Calculated properties

[SCAN] BaNa2Mg (Fm-3m): calculated bandgap energy = 0.00 eV
[HSE06+D3] SrZnAsI (R-3m): calculated bandgap energy = 1.27 eV
[rSCAN] CuGaI4 (C2): calculated bandgap energy = 2.20 eV
[HSE06] ScYN2 (Pmmn): calculated bandgap energy = 1.01 eV